DFT results

BiHgScS4 (C2/m); r2SCAN meta-GGA; density: 5.89 g cm⁻³; energy relative to the most stable decomposition products: 24 meV/atom; cohesive energy per atom: 3.65 eV atom⁻¹
MgTi₃N (Pm-3m); DFT (PBE); density: 4.10 g cm⁻³; energy relative to the most stable decomposition products: 80 meV/atom; cohesive energy per atom: 5.24 eV atom⁻¹; DOS at EF: 0.62 per eV per atom